[VASP (LAK)] InP grown cation-first on SiGe6Sn that is strained by +1% (remark: positive if it keeps its carrier in the second material): VBO = 1.12 eV, CB offset = 0.286 eV
[our DFT code (LDA)] GaIn3As4 on In2PAs at +0.5% strain, cation first (remark: positive if it keeps its carrier in the second material): VBO = -0.113 eV, CB offset = -0.255 eV
[HSE06 with PBE spin-orbit shift and PBE potential alignment] SiGe/Ge7Sn (−2% strain) with Si–Si pairs (remark: positive if it keeps its carrier in the second material): VBO = 0.417 eV, CB offset = 0.106 eV
[VASP (LAK)] AlInAs2 grown cation-first on GaInAs2 that is strained by −1% (remark: positive if it keeps its carrier in the second material): VBO = 0.254 eV, CB offset = 0.635 eV
[our DFT code (PBE)] MgZn3Se4 grown cation-first on Ga2In2PAs3 that is strained by +0% (remark: positive if it keeps its carrier in the second material): VBO = 1.21 eV, CB offset = 0.0912 eV
[VASP (PBE)] Ga2AsSb grown cation-first on InAs that is strained by +0.6% (remark: positive if it keeps its carrier in the second material): VBO = -0.392 eV, CB offset = 0.168 eV
[VASP (PBE)] Al2In2As3Sb on AlGaSb2 at +0% strain, cation first (remark: positive if it keeps its carrier in the second material): VBO = 0.269 eV, CB offset = -0.475 eV
[our DFT code (PBE)] AlIn3As3Sb grown cation-first on AlGa3Sb4 that is strained by +1% (remark: positive if it keeps its carrier in the second material): VBO = 0.444 eV, CB offset = -0.451 eV
[VASP (PBE)] InP grown cation-first on AlGa3Sb4 that is strained by −1% (remark: positive if it keeps its carrier in the second material): VBO = 0.687 eV, CB offset = -0.521 eV
[our DFT code (r²SCAN)] AlGaAs2 grown cation-first on GaAs that is strained by −1% (remark: positive if it keeps its carrier in the second material): VBO = 0.253 eV, CB offset = 0.203 eV
[VASP (LAK)] GaIn3As2Sb2 grown cation-first on GaInAs2 that is strained by +0.9% (remark: positive if it keeps its carrier in the second material): VBO = -0.559 eV, CB offset = 0.0552 eV
[VASP (PBE)] AlSb grown cation-first on GaSb that is strained by −1% (remark: positive if it keeps its carrier in the second material): VBO = 0.365 eV, CB offset = 0.606 eV
[our DFT code (LDA)] GaSb grown cation-first on AlGa3Sb4 that is strained by +0% (remark: positive if it keeps its carrier in the second material): VBO = -0.112 eV, CB offset = -0.215 eV
[our DFT code (r²SCAN)] MgZn2CdSe4 on Ga3InAs4 at +1% strain, cation first (remark: positive if it keeps its carrier in the second material): VBO = 1.36 eV, CB offset = 0.0811 eV
[HSE06 with PBE spin-orbit shift and PBE potential alignment] anion-first GaInAs2-on-Ga3InAs4 heterostructure containing Zn–S pairs at a strain of −1% (remark: positive if it keeps its carrier in the second material): VBO = 0.483 eV, CB offset = -0.709 eV
[VASP (PBE)] Ga2AsSb on GaInAs2 at +0.6% strain, cation first (remark: positive if it keeps its carrier in the second material): VBO = -0.294 eV, CB offset = 0.229 eV
[VASP (LAK)] Al4AsSb3 grown cation-first on GaSb that is strained by +0% (remark: positive if it keeps its carrier in the second material): VBO = 0.553 eV, CB offset = 0.0159 eV
[VASP (LAK)] GaIn3AsSb3 grown cation-first on InAs that is strained by +0.9% (remark: positive if it keeps its carrier in the second material): VBO = -0.606 eV, CB offset = 0.278 eV
[HSE06 with PBE spin-orbit shift and PBE potential alignment] Si on −1% strained SiGe (remark: positive if it keeps its carrier in the second material): VBO = 0.304 eV, CB offset = -0.235 eV
[HSE06 with PBE spin-orbit shift and PBE potential alignment] In4PAs3 on AlIn3As4 at +2.2% strain, cation first (remark: positive if it keeps its carrier in the second material): VBO = -0.0499 eV, CB offset = -0.191 eV
[our DFT code (PBE)] AlInP2 grown cation-first on GaInAs2 that is strained by +0% (remark: positive if it keeps its carrier in the second material): VBO = 0.415 eV, CB offset = 1.05 eV
[VASP (PBE)] InP on In2PAs at +1.5% strain, cation first (remark: positive if it keeps its carrier in the second material): VBO = 0.117 eV, CB offset = 0.245 eV